With r²SCAN+rVV10, we obtain for monoclinic Ba2YSe3 (#12) a vib. free energy (50 K) of 21 meV/atom, a vib. free energy (100 K) of 15 meV/atom, a vib. free energy (200 K) of -11 meV/atom, a vib. free energy (298 K) of -49 meV/atom, a vib. free energy (600 K) of -209 meV/atom and a vib. free energy (1000 K) of -480 meV/atom.
Calculations on orthorhombic LiSrAs (#62) with DFT-r2SCAN yield a vib. free energy (50 K) of 33 meV/atom, a vib. free energy (100 K) of 29 meV/atom, a vib. free energy (200 K) of 10 meV/atom, a vib. free energy (298 K) of -19 meV/atom, a vib. free energy (600 K) of -152 meV/atom and a vib. free energy (1000 K) of -388 meV/atom.
Calculations on hexagonal Sc2RuAl3 (#194) with DFT-r2SCAN yield a vib. free energy (50 K) of 42 meV/atom, a vib. free energy (100 K) of 40 meV/atom, a vib. free energy (200 K) of 27 meV/atom, a vib. free energy (298 K) of 5 meV/atom, a vib. free energy (600 K) of -106 meV/atom and a vib. free energy (1000 K) of -311 meV/atom.
With DFT-r2SCAN, we obtain for tetragonal Y4ZrN5 (#87) a vib. free energy (50 K) of 57 meV/atom, a vib. free energy (100 K) of 56 meV/atom, a vib. free energy (200 K) of 47 meV/atom, a vib. free energy (298 K) of 30 meV/atom, a vib. free energy (600 K) of -60 meV/atom and a vib. free energy (1000 K) of -237 meV/atom.
Calculations on orthorhombic MnInGaO4 (#74) with r²SCAN+U yield a vib. free energy (50 K) of 62 meV/atom, a vib. free energy (100 K) of 60 meV/atom, a vib. free energy (200 K) of 51 meV/atom, a vib. free energy (298 K) of 35 meV/atom, a vib. free energy (600 K) of -53 meV/atom and a vib. free energy (1000 K) of -226 meV/atom.
Calculations on LSO (Lu2SiO5) with DFT-r2SCAN yield a vib. free energy (50 K) of 75 meV/atom, a vib. free energy (100 K) of 73 meV/atom, a vib. free energy (200 K) of 64 meV/atom, a vib. free energy (298 K) of 47 meV/atom, a vib. free energy (600 K) of -38 meV/atom and a vib. free energy (1000 K) of -205 meV/atom.
Calculations on tetragonal MnCrSnO6 (#102) with r²SCAN+U yield a vib. free energy (50 K) of 76 meV/atom, a vib. free energy (100 K) of 76 meV/atom, a vib. free energy (200 K) of 70 meV/atom, a vib. free energy (298 K) of 57 meV/atom, a vib. free energy (600 K) of -14 meV/atom and a vib. free energy (1000 K) of -164 meV/atom.
Calculations on rock-salt LiCl (Fm-3m) with DFT-r2SCAN yield a vib. free energy (50 K) of 36 meV/atom, a vib. free energy (100 K) of 34 meV/atom, a vib. free energy (200 K) of 19 meV/atom, a vib. free energy (298 K) of -7 meV/atom, a vib. free energy (600 K) of -127 meV/atom and a vib. free energy (1000 K) of -345 meV/atom.
With DFT-r2SCAN, we obtain for tetragonal CuFe2InSe4 (#121) a vib. free energy (50 K) of 26 meV/atom, a vib. free energy (100 K) of 21 meV/atom, a vib. free energy (200 K) of -2 meV/atom, a vib. free energy (298 K) of -36 meV/atom, a vib. free energy (600 K) of -184 meV/atom and a vib. free energy (1000 K) of -439 meV/atom.
Calculations on orthorhombic Rh2Sn (#62) with DFT-r2SCAN yield a vib. free energy (50 K) of 27 meV/atom, a vib. free energy (100 K) of 23 meV/atom, a vib. free energy (200 K) of 2 meV/atom, a vib. free energy (298 K) of -30 meV/atom, a vib. free energy (600 K) of -172 meV/atom and a vib. free energy (1000 K) of -420 meV/atom.
Calculations on ZnGaAlF6 (P312) with DFT-r2SCAN yield a vib. free energy (50 K) of 51 meV/atom, a vib. free energy (100 K) of 48 meV/atom, a vib. free energy (200 K) of 33 meV/atom, a vib. free energy (298 K) of 10 meV/atom, a vib. free energy (600 K) of -100 meV/atom and a vib. free energy (1000 K) of -302 meV/atom.
Calculations on monoclinic Cu2HgSnTeSe3 (#8) with r²SCAN+rVV10 yield a vib. free energy (50 K) of 22 meV/atom, a vib. free energy (100 K) of 15 meV/atom, a vib. free energy (200 K) of -13 meV/atom, a vib. free energy (298 K) of -52 meV/atom, a vib. free energy (600 K) of -215 meV/atom and a vib. free energy (1000 K) of -491 meV/atom.
With r²SCAN+U, we obtain for cubic spinel CoFe2O4 a vib. free energy (50 K) of 66 meV/atom, a vib. free energy (100 K) of 65 meV/atom, a vib. free energy (200 K) of 57 meV/atom, a vib. free energy (298 K) of 42 meV/atom, a vib. free energy (600 K) of -39 meV/atom and a vib. free energy (1000 K) of -203 meV/atom.
With DFT-r2SCAN, we obtain for kesterite Cu2ZnSnS4 a vib. free energy (50 K) of 36 meV/atom, a vib. free energy (100 K) of 32 meV/atom, a vib. free energy (200 K) of 14 meV/atom, a vib. free energy (298 K) of -14 meV/atom, a vib. free energy (600 K) of -141 meV/atom and a vib. free energy (1000 K) of -370 meV/atom.
With DFT-r2SCAN, we obtain for orthorhombic ZrSi2 (#62) a vib. free energy (50 K) of 47 meV/atom, a vib. free energy (100 K) of 46 meV/atom, a vib. free energy (200 K) of 35 meV/atom, a vib. free energy (298 K) of 15 meV/atom, a vib. free energy (600 K) of -85 meV/atom and a vib. free energy (1000 K) of -277 meV/atom.
With DFT-r2SCAN, we obtain for rhombohedral Zn4MnSe5 (#160) a vib. free energy (50 K) of 28 meV/atom, a vib. free energy (100 K) of 23 meV/atom, a vib. free energy (200 K) of 1 meV/atom, a vib. free energy (298 K) of -32 meV/atom, a vib. free energy (600 K) of -176 meV/atom and a vib. free energy (1000 K) of -426 meV/atom.